First-principles data

regular Si-Si bond with added 2 H near the interface of Si4O5N2 on Si(001), located in Si, interface 1 at a distance of 1.0 Å by DFT-HSE06 (remark: one site in one model; shallow levels aren't counted) -> q(E_F = E_VBM), Si 2 e, stable charge state with the Fermi level at the conduction band minimum of Si 0.00 e
interstitial H near the Si(110)/SiO₂ interface, depth 7.7 Å in Si (interface 1), bonded to 2 Si in charge state +1 and to 1 Si in charge state -1 by HISS (remark: one site in one model; shallow levels aren't counted) -> q(E_F = E_VBM), Si 1 e, stable charge state with the Fermi level at the conduction band minimum of Si -1 e
unsaturated bond on a Si atom bonded to three other Si atoms, close to the interface of HfSiO₄ on Si(001), 0.6 Å from the bottom HfSiO₄/Si(001) interface (interface 2), on the Si side by TASK (remark: one site in one model; shallow levels aren't counted) -> q(E_F = E_VBM), Si 0.00 e, stable charge state with the Fermi level at the conduction band minimum of Si -1 e
an N vacancy near the interface of Si3N4 on Si(111), 1.2 Å into the amorphous Si3N4 from interface 2, at a site bonded to 3 Si by DFT-HSE06 (remark: one site in one model; shallow levels aren't counted) -> q(E_F = E_VBM), Si 1 e, stable charge state with the Fermi level at the conduction band minimum of Si -1 e
H_i near the interfaces of the Hf₀.₅Zr₀.₅O₂/SiO₂/Si(001) stack, 1.0 Å into Si from interface 1, upper Si(001)/SiO₂ interface, 2 Si bonds at q = +1, 1 Si bonds at q = -1 by DFT-HSE06 (remark: one site in one model; shallow levels aren't counted; its depth differs with its charge) -> q(E_F = E_VBM), Si 1 e, stable charge state with the Fermi level at the conduction band minimum of Si -1 e
near-interfacial oxygen vacancy in the HfO₂/Si(001) system, amorphous HfO₂ side, 6.5 Å from Si/HfO₂ interface 1 at the upper Si(001) face, site coordinated to 3 Hf by TASK (remark: one site in one model; shallow levels aren't counted; a lower structure may be missing) -> q(E_F = E_VBM), Si 2 e, stable charge state with the Fermi level at the conduction band minimum of Si 1 e